Formula & Symmetry & Method & Remark & Bulk modulus [GPa] \\
\hline
CsTlO2 & C2/m & GGA-PBEsol & - & 79 \\
MnCo$_5$Ni$_4$ & Pmmm, No. 47 & r²SCAN & doubtful & 195 \\
half-Heusler MnPtSn & F-43m & r²SCAN & - & 115 \\
Cu$_2$ZnSiSe$_2$Te$_2$ & C2, No. 5 & GGA-PBEsol & - & 66 \\
InRhF$_6$ & C2/m, No. 12 & PET-MAD-S 1.6+D3(BJ) (machine-learned potential) & - & 51 \\
Ru4Pd2Ni2Si5Ge3 & Cm & PET-OMat-S (machine-learned potential) & - & 161 \\
La5Ir2Zn5 & C2/m & GGA-PBEsol & - & 59 \\
HfAgZn & P$\bar{6}$2m, No. 189 & r²SCAN & - & 118 \\
Ag$_2$GeO$_3$ & Cmc2$_1$, No. 36 & MACE-MPA-0 (machine-learned potential) & - & 60 \\
V6RhNi & Pm-3 & PET-OMat-S (machine-learned potential) & - & 195 \\
Co$_2$ZnGe & P4/mmm, No. 123 & GGA-PBEsol & - & 194 \\
SrNiCuSi & P$\bar{6}$m2, No. 187 & GGA-PBEsol & - & 78 \\
BaBrI & P$\bar{6}$2m, No. 189 & r²SCAN & - & 28 \\
NaMg$_2$AlSe$_2$S$_2$ & Fmm2, No. 42 & MACE-MPA-0 (machine-learned potential) & - & 41 \\
Pd3Tl2S2 & R-3m & r²SCAN & - & 61 \\
BaSr$_3$In$_4$P$_4$ & I4mm, No. 107 & r²SCAN & - & 37 \\
YRhCd$_4$ & F$\bar{4}$3m, No. 216 & PET-OMat-S (machine-learned potential) & - & 82 \\
RbCuH$_2$ & Fd$\bar{3}$m, No. 227 & MACE-MPA-0 (machine-learned potential) & - & 37 \\
Hf2ZrN2O3 & Amm2 & MACE-MPA-0+D3(BJ) (machine-learned potential) & - & 183 \\
V$_2$Al$_3$ & P4/m, No. 83 & SevenNet-l3i5 (machine-learned potential) & - & 130 \\
Cs$_5$KH$_4$F$_2$ & C2/m, No. 12 & GGA-PBEsol & - & 13 \\
CrNbCN & R3m, No. 160 & GGA-PBEsol & - & 276 \\
Ti$_2$ZnAl$_3$ & Cmmm, No. 65 & GGA-PBEsol & - & 115 \\
Pb$_6$Se$_5$Te & P$\bar{3}$m1, No. 164 & GGA-PBEsol & - & 52 \\
Ba$_2$La$_2$Zr$_3$TiN$_{10}$ & I4mm, No. 107 & PET-MAD-S 1.6 (machine-learned potential) & - & 135 \\
Ti$_2$Nb$_2$CN$_3$ & C2/m, No. 12 & GGA-PBEsol & - & 296 \\
Hf$_3$Pt$_2$Ag$_3$ & P$\bar{6}$2m, No. 189 & HSE & - & 134 \\
Ga$_4$As$_2$PBi & P$\bar{4}$2m, No. 111 & PET-OMat-S+D3(BJ) (machine-learned potential) & - & 60 \\
IrCo$_2$Pt & R$\bar{3}$m, No. 166 & GGA-PBEsol & - & 254 \\
IrCo$_3$Ni$_2$ & P3m1, No. 156 & GGA-PBEsol & - & 248 \\
IrNi$_6$Cu$_2$Ag$_3$ & Immm, No. 71 & PET-OMat-S (machine-learned potential) & - & 161 \\
Ti$_4$CrGa$_3$ & I4/mmm, No. 139 & GGA-PBEsol & - & 143 \\